1. rubidium lead hafnium oxide (Rb4Pb2Hf3O7) [P-1]: r²SCAN+rVV10 net magnetic moment μ 0.00 μB per atom
2. La2PCl2 [P-3m1]: r²SCAN+rVV10 net magnetic moment μ 0.00 μB per atom
3. Hf2BTe MAX phase: r²SCAN+rVV10 net magnetic moment μ 0.00 μB per atom
4. wurtzite manganous oxide: PBE0 net magnetic moment μ 0.00 μB per atom
5. CsFe2P5O16 [Pc]: r²SCAN+U net magnetic moment μ 0.00 μB per atom
6. sodium indium tin antimonide (NaInSn2Sb4) [I-42m]: r2SCAN meta-GGA net magnetic moment μ 0.00 μB per atom
7. CaBiS2Cl [Pnma]: r²SCAN+rVV10 net magnetic moment μ 0.00 μB per atom
8. Na2WReO6 [Fm-3m]: r2SCAN meta-GGA net magnetic moment μ 0.00 μB per atom
9. Y4CuSn3 [I-42m]: r2SCAN meta-GGA net magnetic moment μ 0.00 μB per atom
10. Sc3Hf6Os3PtSi [P6_3/mmc]: r2SCAN meta-GGA net magnetic moment μ 0.00 μB per atom
11. calcium nickel boride (Ca3Ni7B2) [R-3m]: DFT (PBE) net magnetic moment μ 0.00 μB per atom
12. potassium vanadium sulfide (KVS2) [I-42d]: DFT (PBE) net magnetic moment μ 0.50 μB per atom
13. cesium manganese antimonide (CsMn2Sb2) [P-3m1]: r2SCAN meta-GGA net magnetic moment μ 0.00 μB per atom
14. potassium niobium vanadium oxide (KNbV2O8) [Cmcm]: r²SCAN+rVV10 net magnetic moment μ 0.00 μB per atom
15. TmOBr [P4/mmm]: r2SCAN meta-GGA (remark: 4f moments left out) net magnetic moment μ 0.00 μB per atom
16. MgSiF6 (magnesium silicofluoride) [P4_2nm]: r2SCAN meta-GGA net magnetic moment μ 0.00 μB per atom
17. KAlSiS4 [I222]: r2SCAN meta-GGA net magnetic moment μ 0.00 μB per atom
18. barium titanium selenide (BaTi2Se4) [P-1]: r2SCAN meta-GGA net magnetic moment μ 0.29 μB per atom
19. hafnium tin oxide (HfSnO3) [R3m]: r²SCAN+rVV10 net magnetic moment μ 0.00 μB per atom
20. CdZnBe2Te4 [I-42m]: r²SCAN+rVV10 net magnetic moment μ 0.00 μB per atom
21. Sc-Ni-Sn compound ScNi4Sn [F-43m]: DFT (PBE) net magnetic moment μ 0.00 μB per atom
22. LaHf4TaO12 [Imm2]: DFT (PBE) net magnetic moment μ 0.00 μB per atom
23. NH4WCl4 [C2]: r²SCAN+rVV10 net magnetic moment μ 0.00 μB per atom
24. CaMgNiH4 [P213]: r²SCAN+rVV10 net magnetic moment μ 0.00 μB per atom